Simulation summary

VGa2O4 [Imma]
functional: N12
DOS within ~0.4 eV of EF: 0.168 states/eV per atom
near-EF spin polarization: 37.09 %
maximum local spin moment: 2.365 μ_B

beta-indium(II) selenide, -1% uniaxial strain along [0001]
functional: DFT-LDA
E(ε) − E(0): 0.410 meV/atom
axial stress under uniaxial loading (tensile positive): -0.470 GPa

chalcopyrite cadmium tin diarsenide [I-42d]
functional: DFT (PBEsol)
K0: 55 GPa

Pd3TeSe5 [R3]
functional: HSE06 hybrid DFT
theoretical band gap: 0.00 eV

Hf3TiP4 [P-3m1]
functional: DFT (PBEsol)
DOS within ~0.4 eV of EF: 0.301 states/eV per atom
total energy with respect to the P3m1-ordered phase: 2.738 meV/atom

Hf2Ta2S5Se3 [P3m1]
functional: DFT-LDA
remark: doubtful: it includes the strain energy of another functional's geometry
ΔEf: -1.27 eV/atom

IrCo6Ag5 [Cmmm]
functional: HSE06 hybrid DFT
net magnetic moment μ: 1.11 μ_B/atom

Sc3Hf2N4 [R-3m], -1% uniaxial strain along [0001]
functional: HSE06 hybrid DFT
DOS within ~0.2 eV of EF: 0.246 states/eV per atom
E(ε) − E(0): 1.260 meV/atom
axial stress under uniaxial loading (tensile positive): -3.162 GPa

Nb5Mo3 [P4/mmm]
functional: DFT (PBEsol)
remark: doubtful: it relaxed to a cell whose proportions differ from the given one's by over 8%
theoretical band gap: 0.00 eV

HgCdSTe [R3m]
functional: optB88-vdW
isotropic shear modulus μ (Hill approximation): 10.49 GPa
polycrystalline Young's modulus (Hill): 28.99 GPa
C11: 59.25 GPa
C12: 31.89 GPa
C13: 29.40 GPa
C33: 66.84 GPa

NdNiAl2 [Cmcm], +2% uniaxial strain along [001], other dimensions held
functional: r2SCAN meta-GGA
remark: doubtful: the run may have ended in a false, metastable or unconverged electronic or spin state
DOS within ~0.2 eV of EF: 1.371 states/eV per atom
near-EF spin polarization: 68.61 %
maximum local spin moment: 3.131 μ_B

HfAuMn [I4mm]
functional: TM
remark: not the ground state
net magnetic moment μ: 0.00 μ_B/atom

Cu4Hg2SiGeS4Se4 [P1], at 8 GPa
functional: MACE-MPA-0 (machine-learned potential)
cell volume per atom: 19.7 Å³/atom

Ni5Li2Sn [I4/mmm]
functional: vdW-DF-cx
DOS within ~0.2 eV of EF: 0.593 states/eV per atom

Ti6CO2 [P-31m]
functional: r2SCAN+rVV10
ΔEf: -1.60 eV/atom

CTe2 (carbon ditelluride) [Pbcn]
functional: vdW-DF3-opt2
reciprocal of the direction-averaged inverse hole effective mass: 0.488 m₀